Computed values

| formula | system | functional | remark | ⁶⁷Zn quadrupole coupling constant (C_Q) [MHz] |
|---|---|---|---|---|
| amorphous InGaZnO4 | Zn atom (bonded to 5 O; 3.00 Å from the defect) at an O vacancy holding one H (charge -1; as H on metal; the missing O was bonded to 1 In and 3 Zn; nearest metals In at 1.4 Å, Zn at 2.2 Å, Zn at 2.4 Å, Zn at 3.0 Å and In at 3.2 Å) | HSE06 on r2SCAN geometries | such values missed their lab check; a learned potential made the glass; metals trap two of the electrons, and in HSE06 such forms are almost never as stable as charge +1; includes a lasting rearrangement of the glass | 35.9 |